Formula & Space group & Case & Theory & Remark & Magnetic moment [μ_B/atom] \\
\hline
Ca3FeO & No. 221 & - & r2SCAN-L & - & 0.4 \\
Co4PdNi(0 1 0) slab & No. 38 & 5.1 Å thick film & PBEsol & - & 1.4 \\
Rh8FeCo & No. 65 & - & r2SCAN & - & 0.6 \\
HoVO4 & No. 141 & - & PBEsol & - & 0.7 \\
NiCo2Pt & No. 156 & - & HSE06 & - & 1.2 \\
ScMnPb & No. 189 & - & PBEsol & - & 0.8 \\
CsYMnBr6 & P312 & (11-20) surface, 3.5 Å film & r2SCAN & - & 0.6 \\
CsRbIrClBr5 & Imm2 & - & PBEsol & - & 0.1 \\
Y2Co2Ga & C2/c & - & PBEsol & - & 0.1 \\
Fe5Co & No. 10 & - & LDA & - & 2.3 \\
DyTiGe & - & (001) film, about 8 Å thick, with Sc for the outermost Dy & LDA (VWN) & - & 0.0 \\
MnPd3Ga2 & P4/mmm & (110) surface, 8.9 Å film & HSE06 & - & 0.8 \\
VSnS2Se2 & Pm & - & LDA & - & 0.1 \\
FeCuSb2Te2 & No. 26 & - & LDA & not the ground state & 0.4 \\
Fe5Co3PdNi(1 1 0) slab & No. 99 & 7.6 Å thick film & r2SCAN & - & 2.2 \\
LuFe4Ge2 & - & slab model of the (100) surface, around 10 angstroms thick, outermost germanium swapped out for lead & HSE06 & - & 1.6 \\
Fe & - & slab model of the (0001) surface, around 8 angstroms thick, outermost iron swapped out for nickel & AM05 & - & 1.5 \\
Ti2Cr2CuTe8 & No. 44 & - & r2SCAN & - & 0.4 \\
Sr2NiO3Cl & No. 129 & - & r2SCAN & - & 0.1 \\
Pt6Ni5Si(0 1 0) slab & No. 65 & 5.8 Å thick film & r2SCAN+rVV10 & - & 0.5 \\
Ir5CoAl4 & P4/mmm & - & r2SCAN & - & 0.3 \\
Pt2Cu & - & slab model of the (0001) surface, around 13 angstroms thick, outermost platinum swapped out for nickel & HSE06 & doubtful & 0.3 \\
Co3RhNi4Cu6 & No. 6 & - & BEEF-vdW & - & 0.6 \\
PrCoGe3 & No. 107 & - & PBEsol+SOC & - & 0.4 \\